Computed values

crystal  case  theory  remark  result
polar o-phase (Pca21) HfO2 (010) film with 6 layers of metal ions and vacuum on both sides  polar axis along c, 1 O per surface replaced by 2 Cl each, per 26 Å² cell  PBEsol on r²SCAN+rVV10 geometries  not checked against measurements  γ_surf (mean of both faces, relative to the crystal and free HCl and H2O at 0 K) 1.08 J/m²; E − E_ref (ref.: bulk monoclinic P21/c with isolated HCl and H2O at 0 K) 356.3 meV per cation; bulk energy of the parent phase with respect to monoclinic P21/c bulk 60.0 meV per cation; ΔE_rxn per O exchanged for 2 Cl (clean-slab reference, HCl consumed, H2O formed, negative if favored) -1.369 eV; magnitude of the vacuum-level step across the film 0.00 eV
isolated slab with 6 metal-atom layers built from bulk antipolar Pbca Hf0.5Zr0.5O2 in the (100) orientation  (hkl) in the 10.0 × 5.2 × 5.1 Å cell setting, Hf/Zr ordered in alternate planes, 2×1 in-plane supercell, no adsorbates  one-shot HSE06 on r²SCAN+rVV10 orbitals and geometries  not checked against measurements  γ_surf (mean of both faces) 1.65 J/m²; energy above the bulk monoclinic (P21/c) polymorph 511.0 meV per cation; bulk energy of the parent phase with respect to monoclinic P21/c bulk 54.8 meV per cation
a free-standing (101) film of 3 cation layers cut from tetragonal (P42/nmc) ZrO2  indexed on a 3.6 × 3.6 × 5.2 Å cell, bare  r²SCAN on r²SCAN+rVV10 geometries  not checked against measurements  γ_surf (mean of both faces) 1.23 J/m²; energy above the bulk monoclinic (P21/c) polymorph 660.3 meV per cation; bulk energy of the parent phase with respect to monoclinic P21/c bulk 79.8 meV per cation; magnitude of the vacuum-level step across the film 0.00 eV